DFT results

[HSE06 hybrid DFT] interface-adjacent O vacancy for o-Hf0.5Zr0.5O2(100) on a-SiO2, at a depth of 1.9 Å in amorphous SiO2 from interface 1, 2-fold coordinated by Si (remark: one site in one model; a metastable level; the defect moves or rebonds away from this site; a nearby site is lower; a lower state of another sort isn't counted; not converged with the cell's size; this method missed its lab check): transition level above valence band of orthorhombic Hf0.5Zr0.5O2 (+2/+1) = 3.71 eV, transition level below conduction band of orthorhombic Hf0.5Zr0.5O2 (+2/+1) = 1.85 eV, transition level above valence band of amorphous SiO2 (+2/+1) = 4.23 eV, transition level below conduction band of amorphous SiO2 (+2/+1) = 3.24 eV
[HISS] interface-adjacent O vacancy for o-Hf0.5Zr0.5O2(100) on a-Al2O3, 0.0 Å deep in the a-Al2O3 layer measured from interface 1, bonded to 2 Al, 1 Hf and 1 Zr (remark: one site in one model; one charge is only metastable; the glass itself may hold the carrier; the same calculation in HSE06 missed its lab check): transition level above valence band of orthorhombic Hf0.5Zr0.5O2 (-1/-2) = 6.57 eV